{"formula": "trigonal Hf₂SnS₆", "sg": "P3̄1m, trigonal", "xc": "rVV10", "remark": "doubtful: the gap is so narrow that the bands may be inverted", "m_h* (harmonic average over directions) [mₑ]": 0.674}
{"formula": "rhombohedral CsRb₃Sc₄S₈", "sg": "R3m, rhombohedral", "xc": "r²SCAN", "remark": "doubtful", "m_h* (harmonic average over directions) [mₑ]": 0.592}
{"formula": "orthorhombic Na₂LiNb₃Rh₃In₃", "sg": "Imm2, orthorhombic", "xc": "HSE06", "remark": "doubtful", "m_h* (harmonic average over directions) [mₑ]": 0.375}
{"formula": "YLuS3", "sg": "Cmcm", "xc": "r²SCAN", "m_h* (harmonic average over directions) [mₑ]": 0.624}
{"formula": "monoclinic CsCdInP₂", "sg": "C2/m, monoclinic", "xc": "PBEsol+D3", "m_h* (harmonic average over directions) [mₑ]": 0.750}
{"formula": "monoclinic KAlS₂", "sg": "C2/c, monoclinic", "xc": "r²SCAN", "m_h* (harmonic average over directions) [mₑ]": 2.366, "optical transition energy (median) [eV]": 7.784}
{"formula": "tetragonal Al₂Se₂Te", "sg": "I4₁md, tetragonal", "xc": "MS0", "m_h* (harmonic average over directions) [mₑ]": 1.644}
{"formula": "trigonal Cs₃ClBr₂", "sg": "P3̄m1, trigonal", "xc": "r²SCAN", "remark": "doubtful", "m_h* (harmonic average over directions) [mₑ]": 2.345}